RbBeVO₄ (F4̄3m, no. 216) by PBE0 → computed direct gap Eg^dir 6.04 eV, mass density 3.12 g/cm3
LiGaCO₄ (Pnma, no. 62) by PBEsol → computed bandgap energy 4.27 eV
silver(I) selenate (Fd3̄m, no. 227), interstitial H by a hydrogen-like model (on r2SCAN's band mass) → EC − ED 0.05 eV, deepest defect level measured from the nearest band edge 0.05 eV
Y₂Co₂Ga (Immm, no. 71), spin polarization neglected by r2SCAN → V/N 18.1 Å³ per atom
KLaBe₄N₄ (P4/nbm, no. 125), gap: HSE06, wavelength: 589, thickness: 500 by r2SCAN with independent particles and HSE06's gap, at long wavelengths → index of refraction n(λ → ∞) at the independent-particle level 2.10, zero-frequency birefringence at the independent-particle level 0.015
ZrIr2Zn (Fm-3m) by r2SCAN → enthalpy of formation -0.73 eV atom⁻¹
BaLaCu₄ (P6/mmm, no. 191) by r2SCAN → mass density 6.50 g/cm3, ΔE vs. competing phases 30 meV/atom, cohesive energy per atom 3.68 eV atom⁻¹, DOS(EF) 0.63 per eV per atom
rock-salt yttrium(III) nitride by r2SCAN → mass density 5.82 g/cm3, ΔE vs. competing phases -334 meV/atom, cohesive energy per atom 6.41 eV atom⁻¹; vs lab value: density 5.887 g/cm³ (X-ray), cohesive energy 1197 kJ/mol, or 6.203 eV per atom (heats of formation)